{"formula": "orthorhombic CaUSi₄", "sg": "Pmma", "case": "SL with (m, n) = (2, 2)", "xc": "r²SCAN", "remark": "not the ground state; doubtful: it relaxed to a cell whose proportions differ from the given one's by over 8%", "magnetic moment [μB per atom]": 0.44}
{"formula": "cubic TmCd₃", "sg": "Pm-3m", "xc": "LDA+U", "magnetic moment [μB per atom]": 0.29}
{"formula": "Zr2Mn2GaGeC2", "sg": "P-6m2", "case": "1 + 1 superlattice", "xc": "PBEsol", "magnetic moment [μB per atom]": 0.32}
{"formula": "tetragonal Co₄Mn₂GaSi", "sg": "P4/nmm", "case": "SL with (m, n) = (2, 2)", "xc": "PBEsol", "magnetic moment [μB per atom]": 1.13}
{"formula": "triclinic AgFeCl₃I", "sg": "P1", "xc": "PBEsol", "magnetic moment [μB per atom]": 0.83}
{"formula": "orthorhombic Co₄Pd", "sg": "Immm", "xc": "r²SCAN", "magnetic moment [μB per atom]": 1.54}
{"formula": "CrFeNi8", "sg": "P4/m", "case": "1 + 1 superlattice", "xc": "r²SCAN", "magnetic moment [μB per atom]": 1.10}
{"formula": "orthorhombic CoNiCuAl₃", "sg": "Pmmm", "case": "SL with (m, n) = (1, 1)", "xc": "r²SCAN", "magnetic moment [μB per atom]": 0.14}
{"formula": "tetragonal CrHfC₂", "sg": "I4₁/amd", "xc": "PBEsol", "magnetic moment [μB per atom]": 0.35}
{"formula": "Fe3Al", "sg": "Fm-3m", "xc": "LDA (VWN)", "magnetic moment [μB per atom]": 1.35, "expt.": "saturation moment per atom = 1.3 μB"}
{"formula": "trigonal V₂Cr₂GaSnC₂", "sg": "P-3m1", "case": "SL with (m, n) = (2, 2)", "xc": "r²SCAN", "magnetic moment [μB per atom]": 0.57}
{"formula": "hexagonal CaFeRuNi₃", "sg": "P6/mmm", "case": "SL with (m, n) = (1, 1)", "xc": "OFR2", "magnetic moment [μB per atom]": 0.80}
{"formula": "monoclinic CrMnAsP", "sg": "P2₁", "case": "SL with (m, n) = (2, 2)", "xc": "HSE12", "magnetic moment [μB per atom]": 1.10}
{"formula": "FeCoPt6", "sg": "R-3m", "case": "2 + 2 superlattice", "xc": "r²SCAN", "magnetic moment [μB per atom]": 0.96}
{"formula": "trigonal PdNi₂", "sg": "P-3m1", "xc": "LDA", "magnetic moment [μB per atom]": 0.55}
{"formula": "tetragonal U₂BiSbTe₂", "sg": "P-4m2", "case": "SL with (m, n) = (1, 1)", "xc": "AM05", "magnetic moment [μB per atom]": 0.87}